Simulation summary

bare Ru(0001) slab, reaction Ru(EtCp)2 → C14H17Ru* + H* (by C-H scission; Ru(EtCp)2 = bis(ethylcyclopentadienyl)ruthenium) at a full inhibitor layer of CF3C2H4SH (bound by CF3C2H4SH → C3H4SF3* + ½ H2; 5.7 per nm²), less one molecule per cell,, 1.57 nm² of surface per supercell
functional: r²SCAN+rVV10
remark: not checked against measurements; the reference layer relaxed to a lower form
ΔE‡ relative to the separated reactants: 0.94 eV
E_TS − E_IS, with the adsorbed state as initial state (IS): 1.73 eV
E_TS(inhibited) − E_TS(uninhibited), each at its best site: 3.23 eV
reaction energy before product desorption, relative to the separated reactants: 0.50 eV

a-SiO₂ with a surface OH coverage of 4.1 per nm², reaction O-H* + Mo(MeCp)(CO)2(NO) → O-Mo(CO)2(NO)* + MeCpH (Mo(MeCp)(CO)2(NO) = dicarbonyl(methylcyclopentadienyl)(nitrosyl)molybdenum) at a full inhibitor layer of bis(dimethylamino)dimethylsilane (bound by SiMe2(NMe2)2 + H* → SiC4H12N* + C2H7N; 2.1 per nm²), 1.45 nm² of surface per supercell
functional: r²SCAN+rVV10
remark: not checked against measurements; from a constrained structure, not a true saddle; one patch of a glass that a learned potential made; the slab has a lower form
ΔE‡ relative to the separated reactants: 1.00 eV
E_TS − E_IS, with the adsorbed state as initial state (IS): 1.77 eV
E_TS(inhibited) − E_TS(uninhibited), each at its best site: 0.38 eV

bare W(110) slab, reaction [C4H9S]* + Mo(PhEt)2 → [C4H9S]Mo(PhEt)* + PhEt (Mo(PhEt)2 = bis(ethylbenzene)molybdenum) at a full inhibitor layer of butanethiol (bound by BuSH → C4H9S* + ½ H2; 6.1 per nm²), less one molecule per cell,, 1.48 nm² of surface per supercell
functional: r²SCAN+rVV10
remark: not checked against measurements; a structure isn't fully relaxed; from a constrained structure, not a true saddle; the reference layer relaxed to a lower form
ΔE‡ relative to the separated reactants: 4.87 eV

clean (100)-oriented TiN surface, reaction ZrCp(NMe2)3 → Zr(C5H5)(NMe2)2* + NMe2* (ZrCp(NMe2)3 = (cyclopentadienyl)tris(dimethylamido)zirconium) at a full inhibitor layer of aniline (bound by aniline → C6H6N* + ½ H2; 4.5 per nm²), less one molecule per cell,, 1.78 nm² of surface per supercell
functional: r²SCAN+rVV10
remark: not checked against measurements
ΔE‡ relative to the separated reactants: 0.96 eV
E_TS − E_IS, with the adsorbed state as initial state (IS): 1.74 eV
E_TS(inhibited) − E_TS(uninhibited), each at its best site: 2.61 eV
reaction energy before product desorption, relative to the separated reactants: -0.58 eV

bare Cu(111) slab, reaction Ru(tmm)(CO)3 → Ru(CO)3* + tmm* (Ru(tmm)(CO)3 = tricarbonyl(trimethylenemethane)ruthenium) at a full inhibitor layer of p-toluidine (bound by toluidine → C7H8N* + ½ H2; 4.0 per nm²), 1.48 nm² of surface per supercell
functional: rev-vdW-DF2//r²SCAN+rVV10
remark: not checked against measurements; a surface atom is drawn up, over an unknown barrier; from a constrained structure, not a true saddle; its electronic state is in doubt
ΔE‡ relative to the separated reactants: 3.48 eV
E_TS − E_IS, with the adsorbed state as initial state (IS): 3.84 eV
E_TS(inhibited) − E_TS(uninhibited), each at its best site: 3.49 eV

clean, unfunctionalized surface of amorphous HfO₂, reaction [C4H9S]* + Ru(tmm)(CO)3 → [C4H9S]Ru(tmm)(CO)2* + CO (Ru(tmm)(CO)3 = tricarbonyl(trimethylenemethane)ruthenium) at a full inhibitor layer of butanethiol (bound by BuSH → C4H9S* + H*; 0.8 per nm²), 1.19 nm² of surface per supercell
functional: r²SCAN+rVV10
remark: not checked against measurements; an unconfirmed saddle; one patch of a glass that a learned potential made
ΔE‡ relative to the separated reactants: 0.60 eV
E_TS − E_IS, with the adsorbed state as initial state (IS): 1.76 eV